Calculated properties

According to transition-state theory on ωB97M-V//r²SCAN+rVV10 (no better than guessing on published processes), the initial uptake of SiH3Cl with no inhibitor on (2×1)-reconstructed Ge(100) with each dimer atom capped by a single H compared with amorphous SiO2 bearing 4.1 OH/nm² (P_prec = 10 Pa) (remark: r2SCAN+rVV10 missed its lab check on sticking probabilities; first steps on ideal surfaces, not a film's selectivity; one patch of a glass that a learned potential made; the limits are for a further step that takes 1 s or no time; the slab has a lower form; this approach missed its lab check on selectivity) has a lower limit of log10 of the uptake rate on H-terminated Ge over that on SiO2 (400 °C) of -6.4, a lower limit of log10 of the uptake rate on H-terminated Ge over that on SiO2 (500 °C) of -5.4, a upper limit of log10 of the uptake rate on H-terminated Ge over that on SiO2 (400 °C) of -5.2 and a upper limit of log10 of the uptake rate on H-terminated Ge over that on SiO2 (500 °C) of -4.3.